{"compound": "Si on Hf's site in free-standing monolayer 1T-HfS2", "method": "dielectric-dependent range-separated hybrid r2SCAN", "remark": "such values missed their lab check", "ε(2+/0) − Ev [eV]": 0.60, "Ec − ε(2+/0) [eV]": 2.46, "CTL (+2/0) w.r.t. vacuum [eV]": -6.90}
{"compound": "LiNbO3-type lithium tantalate", "system": "Ti_{Ta}", "method": "hybrid DFT (HSE06)", "remark": "less sure for a partly filled d or f shell; the host's gap is unsure; this method missed its lab check", "ε(3+/2+) − Ev [eV]": 1.26, "Ec − ε(3+/2+) [eV]": 4.23, "ε(-/2-) − Ev [eV]": 4.71, "Ec − ε(-/2-) [eV]": 0.78}